Lu$_{2}$TeS (R3m, rhombohedral)
functional: TM
remark: doubtful: the average over energy may be far from the value at the Fermi level itself, and can even change the other way
density of states N(E) averaged over approximately E$_{F}$ ± 0.2 eV: 0.160 states/eV per atom

Pd$_{2}$In (Fd-3m, cubic)
functional: DFT-PBEsol
density of states N(E) averaged over approximately E$_{F}$ ± 0.2 eV: 0.722 states/eV per atom
Hill-averaged shear modulus G$_{H}$: 21.55 GPa
modulus of elasticity (Hill average): 61.41 GPa
elastic stiffness constant C$_{11}$: 152.0 GPa
elastic stiffness constant C$_{12}$: 128.9 GPa
elastic stiffness constant C$_{44}$: 32.64 GPa

LaLiAuAg (R3m), on the lattice of LaPdAuAg
functional: HSE03
density of states N(E) averaged over approximately E$_{F}$ ± 0.2 eV: 0.809 states/eV per atom
mean magnitude of the group velocity on the Fermi surface: 2.939 10⁵ m/s

La$_{4}$CS$_{2}$ (Cmmm, orthorhombic)
functional: DFT-r2SCAN
density of states N(E) averaged over approximately E$_{F}$ ± 0.2 eV: 0.629 states/eV per atom

SrCa$_{2}$LaNi (P4/mmm, tetragonal), biaxial ε$_{∥}$ = -2.25%, (100) plane
functional: MS1
density of states N(E) averaged over approximately E$_{F}$ ± 0.2 eV: 0.712 states/eV per atom
E$_{strained}$ − E$_{unstrained}$: 8.547 meV per atom
mean biaxial stress (tension positive): -1.634 GPa

Ag$_{4}$Si (Cmmm, orthorhombic)
functional: optPBE-vdW
density of states N(E) averaged over approximately E$_{F}$ ± 0.2 eV: 0.362 states/eV per atom

SrCu (R-3m, rhombohedral), -3% [0001] uniaxial strain
functional: DFT-HSE06
density of states N(E) averaged over approximately E$_{F}$ ± 0.2 eV: 0.461 states/eV per atom
mean magnitude of the group velocity on the Fermi surface: 6.095 10⁵ m/s
E$_{strained}$ − E$_{unstrained}$: 2.847 meV per atom
longitudinal stress in uniaxial tension (+) or compression (−): -1.004 GPa

Y3SbS2 (Immm)
functional: HSEsol
density of states N(E) averaged over approximately E$_{F}$ ± 0.2 eV: 0.337 states/eV per atom

ScZr$_{2}$N$_{3}$ (P-3m1, trigonal), lattice parameters set to YZr$_{2}$N$_{3}$ values
functional: DFT-PBEsol
density of states N(E) averaged over approximately E$_{F}$ ± 0.2 eV: 0.287 states/eV per atom

GdNiO$_{3}$ (R-3c, rhombohedral)
functional: PBEsol+U
density of states N(E) averaged over approximately E$_{F}$ ± 0.2 eV: 0.121 states/eV per atom
spin polarisation in the vicinity of the Fermi level: 100 %
maximum local spin moment: 6.851 Bohr magnetons

Rh$_{3}$Al$_{2}$In (P4/mmm, tetragonal)
functional: rev-vdW-DF2
density of states N(E) averaged over approximately E$_{F}$ ± 0.2 eV: 0.293 states/eV per atom

Ag3Pt4Zn (I4/mmm), on the lattice of Mg3Pt4Zn
functional: r²SCAN+D3(BJ)-ATM
density of states N(E) averaged over approximately E$_{F}$ ± 0.2 eV: 0.388 states/eV per atom